Calculated properties

With PBE0-D3(BJ)/SMD//B3LYP-D4, we obtain for the aqueous oxidation of the Si-Ge bond of SiH(OH)2-GeH3 (a cluster model of SiGe) by HO2⁻ (3 further explicit waters, etchant at 1 mol/L, multistep oxidation) (remark: this method missed its lab check; ωB97M-V's barriers for Ge and SiGe are far above those from measured etch rates) an effective activation Gibbs energy at 25 °C (maximum rise above the lowest preceding minimum, reactants included) of 38.4 kJ mol⁻¹ and a log10 of the pseudo-first-order Eyring rate constant per bond in s⁻¹ at 25 °C and 1 mol/L etchant of 6.1.
Calculations on the reaction SiOC(CH3)(CHC(CH3)(O))* → acac* + Si* on Ru(10-15) (acac: acetylacetonate) with RPBE//rev-vdW-DF2 yield a reaction barrier measured from the adsorbed reactant of 0.50 eV.
With r2SCAN on HSE06 geometries, we obtain for a copper-for-silicon substitution in alpha-quartz silica (charge 0, spin 3/2, about C2 symmetry, nucleus: O with 1 Si at 1.63 Å and 1 Cu at 1.78 Å, 1.78 Å from the atom with the most spin, mean of 2 alike) (remark: in a test radical the isotropic part was over 25% off the all-electron value) an isotropic ¹⁷O hyperfine constant A_iso of -26.4 MHz and a ¹⁷O anisotropic HFCC A_aniso (A∥ = A_iso + 2A_aniso) of -12.6 MHz.
Calculations on the gas-phase dissociative electron attachment e⁻ + SnBrI2 → SnI2⁻ + Br with B2GP-PLYP-D3(BJ)//ωB97X-D3(BJ) (remark: not checked against measurements) yield a thermochemical threshold at 0 K of -0.29 eV.
With r2SCAN+rVV10, we obtain for Al,F-codoped polar orthorhombic HfO2 (Pca2₁) with Al on 12.5% of cation sites and F on 6.25% of anion sites (zero external stress, one Hf28Al4O60F4 SQS supercell, one domain, index 1 for the long axis and 3 for the polar axis, pointing along P relative to fluorite) (remark: not checked against measurements; a more distorted form of the stress-free polar phase is lower) an e33 piezoelectric coefficient of -1.67 C/m², an e31 piezoelectric coefficient of -3.15 C/m², an e32 piezoelectric coefficient of -1.96 C/m², an e15 piezoelectric coefficient of -0.58 C/m² and an e24 piezoelectric coefficient of 0.45 C/m².
Calculations on the oxidation of the Ge–Sn bond in the GeSn cluster model GeH2(OH)-SnH3 by HO2⁻ in water (microsolvated by 3 additional waters, 1 mol/L etchant, concerted oxidation) with r2SCAN-D4/SMD//B3LYP-D4 (remark: this method missed its lab check) yield an effective activation Gibbs energy at 25 °C (maximum rise above the lowest preceding minimum, reactants included) of 26.4 kJ mol⁻¹ and a log10 of the pseudo-first-order Eyring rate constant per bond in s⁻¹ at 25 °C and 1 mol/L etchant of 8.2.
Calculations on gaseous Te(SiH3)2 (name: bis(silyl)tellurium) with binary-encounter-Bethe (BEB) theory on Hartree-Fock orbitals with an ωB97M-V threshold (remark: not checked against measurements) yield a σ_ion (total, electron impact, 70 eV) of 13.9 Å², a σ_ion (total, electron impact, 100 eV) of 12.7 Å², a σ_ion (total, electron impact, 200 eV) of 9.15 Å², a σ_ion (total, electron impact, 500 eV) of 4.99 Å² and a σ_ion (total, electron impact, 1000 eV) of 2.93 Å².
With ωB97M-V//ωB97X-D3(BJ), we obtain for the process e⁻ + In(SH)3 → In(SH)2⁻ + SH (DEA, gas phase) (remark: not checked against measurements) a thermochemical threshold at 0 K of 0.46 eV.
With ωB97M-V//ωB97X-D3(BJ), we obtain for the gas-phase dissociation AsCl2(NHMe)⁺ → AsCl(NHMe)⁺ + Cl (remark: not checked against measurements; the ion is at best metastable) a dissociation energy D_0 of 1.43 eV.
With ωB97M-V//ωB97X-D3(BJ), we obtain for the gas-phase dissociative ionization e⁻ + GaMeBr2 → GaMeBr + Br⁺ + 2 e⁻ (remark: not checked against measurements) a thermochemical threshold at 0 K of 15.40 eV.
Calculations on the decomposition of surface-bound MoF2 to surface-bound MoF and F on Mo(110) already carrying 3.6 F adatoms per nm² (supercell area of 1.12 nm²) with harmonic transition-state theory on r2SCAN+rVV10//rev-vdW-DF2 (remark: the same calculation in rev-vdW-DF2 missed its lab check on clean surfaces' barriers) yield a log10 of the rate constant of the forward reaction in s⁻¹ at 200 °C of 2.6, a log10 of the rate constant of the forward reaction in s⁻¹ at 300 °C of 4.5, a log10 of the rate constant of the forward reaction in s⁻¹ at 400 °C of 5.8 and a lg(k_rev/s⁻¹) at 300 °C, site-normalised, unit coverages of 5.8.
With hybrid DFT (HSE06), we obtain for O vacancy decorated with 2 H atoms near the amorphous SiO2/amorphous InGaZnO4 interface (6.4 Å into the a-InGaZnO4 from interface 1) (remark: one site in one model; the passivant doesn't stay bonded at the defect) a net spin magnetic moment in charge state +2 of 0.00 Bohr magnetons.